Crystal, Symmetry, System, Method, Remark, "Change in the work of rigid separation from the pure host value, per scandium atom [eV]", "Critical stress σ_c for rigid cleavage, estimated at the r²SCAN peak-stress opening [GPa]", "Relative change in maximum cleavage stress with respect to the pristine crystal, estimated at the separation where the r²SCAN traction peaks [%]"
elemental ruthenium, P6_3/mmc, "(0001) cleavage through a layer of substitutional Sc on Ru sites, Sc coverage 3.95 atoms nm⁻² or 1 per 4 primitive 1×1 cells, no net cell charge, cleavage through a 2.13 Å interlayer gap", PBEsol on rescaled r²SCAN geometries, not checked against measurements, -0.89, 37.1, -11.8